According to r²SCAN, SnGa3In6 (R32, #155) has a volume-normalized absorption cross section of a small nanosphere in water (400–700 nm) of 5.0 μm²/μm³ and a volume-normalized absorption cross section of a small nanosphere in water (700–1350 nm) of 1.5 μm²/μm³.
According to r2SCAN+rVV10, La8As4PS3 (R-3m, #166) has a volume-normalized absorption cross section of a small nanosphere in water (400–700 nm) of 9.7 μm²/μm³ and a volume-normalized absorption cross section of a small nanosphere in water (700–1350 nm) of 17 μm²/μm³.
At the r²SCAN level, CuMg14Y (P-6m2, #187) shows a volume-normalized absorption cross section of a small nanosphere in water (400–700 nm) of 11 μm²/μm³ and a volume-normalized absorption cross section of a small nanosphere in water (700–1350 nm) of 1.8 μm²/μm³.
At the r²SCAN level, Sc2Ni3Ga (P63/mmc) shows a volume-normalized absorption cross section of a small nanosphere in water (400–700 nm) of 17 μm²/μm³ and a volume-normalized absorption cross section of a small nanosphere in water (700–1350 nm) of 4.2 μm²/μm³.
At the r²SCAN level, Ga3InAu4La2 (P-4m2, #115) shows a volume-normalized absorption cross section of a small nanosphere in water (400–700 nm) of 22 μm²/μm³ and a volume-normalized absorption cross section of a small nanosphere in water (700–1350 nm) of 6.0 μm²/μm³.
According to r²SCAN, In6Pd5 (Immm, #71) has a volume-normalized absorption cross section of a small nanosphere in water (400–700 nm) of 25 μm²/μm³ and a volume-normalized absorption cross section of a small nanosphere in water (700–1350 nm) of 4.3 μm²/μm³.
At the r²SCAN level, PtCo2Sc3 (P4/mmm, #123) shows a volume-normalized absorption cross section of a small nanosphere in water (400–700 nm) of 14 μm²/μm³ and a volume-normalized absorption cross section of a small nanosphere in water (700–1350 nm) of 7.9 μm²/μm³.
According to r²SCAN, Ga4Ir5Co (P4/mmm, #123) has a volume-normalized absorption cross section of a small nanosphere in water (400–700 nm) of 13 μm²/μm³ and a volume-normalized absorption cross section of a small nanosphere in water (700–1350 nm) of 5.0 μm²/μm³.
At the r²SCAN level, Os2Zr (P63/mmc, #194) shows a volume-normalized absorption cross section of a small nanosphere in water (400–700 nm) of 10 μm²/μm³ and a volume-normalized absorption cross section of a small nanosphere in water (700–1350 nm) of 3.2 μm²/μm³.
At the r²SCAN level, Ir3Co (P-6m2, #187) shows a volume-normalized absorption cross section of a small nanosphere in water (400–700 nm) of 8.6 μm²/μm³ and a volume-normalized absorption cross section of a small nanosphere in water (700–1350 nm) of 2.4 μm²/μm³.
At the r²SCAN level, Ga8Zn3Sr3 (Immm, #71) shows a volume-normalized absorption cross section of a small nanosphere in water (400–700 nm) of 11 μm²/μm³ and a volume-normalized absorption cross section of a small nanosphere in water (700–1350 nm) of 4.1 μm²/μm³.
According to r²SCAN, Au6CuMg (P4/mmm, #123) has a volume-normalized absorption cross section of a small nanosphere in water (400–700 nm) of 27 μm²/μm³ and a volume-normalized absorption cross section of a small nanosphere in water (700–1350 nm) of 1.3 μm²/μm³.